Computed values

| compound | symmetry | method | remark | magnetic moment [μB per atom] |
|---|---|---|---|---|
| ScNi2B2C | I4/mmm | r²SCAN | - | 0.00 |
| RbNaTl2OBr2 | Imm2 | rev-vdW-DF2 | - | 0.00 |
| LaPt | Cmcm | r2SCAN+rVV10 | - | 0.00 |
| Cs2Rb6Sb2O9 | C2/m | r²SCAN | - | 0.00 |
| YOs3B2 | P6/mmm | PBE | - | 0.00 |
| AgZn2InS4 | I-4 | r2SCAN+rVV10 | - | 0.00 |
| ZrIn3 | I4/mmm | r2SCAN+rVV10 | - | 0.00 |
| MnCl2 | Pmmn | r2SCAN+rVV10 | - | 0.00 |
| Ir3Te2Se6 | R-3 | r²SCAN | - | 0.00 |
| α-AgGaO2 | R-3m | r²SCAN | - | 0.00 |
| La3S4 | I-43d | r²SCAN | - | 0.00 |
| Ag3ICl2 | Cmcm | PBEsol | - | 0.00 |
| BaMg2F6 | C2/m | r²SCAN | - | 0.00 |
| Cs2PdF6 | Fm-3m | r2SCAN+rVV10 | - | 0.00 |
| RbRh2P2 | I4/mmm | r2SCAN+rVV10 | - | 0.00 |
| TiNb3S6 | P6322 | r²SCAN | - | 0.00 |
| SrS2 | I4/mcm | r²SCAN | - | 0.00 |
| BaCS3 | Pna21 | r2SCAN+rVV10 | - | 0.00 |
| Cu7Zn4S8 | Cm | r²SCAN | - | 0.00 |
| CuSe3I | Pmna | r2SCAN+rVV10 | - | 0.00 |
| PaC | P63/mmc | r2SCAN+rVV10 | - | 0.00 |
| Li2PdCl6 | C2/m | vdW-DF-cx | - | 0.00 |
| BaScF5 | C2/c | r²SCAN | - | 0.00 |
| Zr2Ir3Ga | P63/mmc | r²SCAN | - | 0.00 |
| MgBeSi | P63/mmc | PBE | - | 0.00 |
| CsPd2Ag | R-3m | r²SCAN | - | 0.00 |
| NbBrCl | P-1 | HSE06+D3 | - | 0.00 |
| TiNF | R-3m | r2SCAN+D4 | - | 0.00 |
| SrTa2O6 | P-31m | r²SCAN | - | 0.00 |
| Sr4TiTe2O12 | P4/m | r²SCAN | - | 0.00 |
| CaPr2Pd2 | C2/m | r²SCAN | 4f moments left out | 0.12 |
| Ta3S2 | P21 | r²SCAN | - | 0.00 |